| Compound | System | Theory | Remark | Log10 of the rate constant of desorption of the gaseous product in s⁻¹ (250 °C) | Log10 of the reaction probability per collision (250 °C) |
|---|---|---|---|---|---|
| amorphous SiO₂ with 4.1×10¹⁴ OH/cm² | reaction O-H* + AlMe2(OiPr) → O-AlMe2* + iPrOH (AlMe2(OiPr) = isopropoxodimethylaluminium) at a full inhibitor layer of bis(dimethylamino)dimethylsilane (bound by SiMe2(NMe2)2 + H* → SiC4H12N* + C2H7N; 2.1 per nm²), less one molecule per cell,, 1.45 nm² cell, gas at 10 Pa | transition-state theory on r2SCAN+rVV10 | not checked against measurements; one patch of a glass that a learned potential made; the reference layer relaxed to a lower form; the slab has a lower form; with estimated vibrations | 4.3 | -0.3 |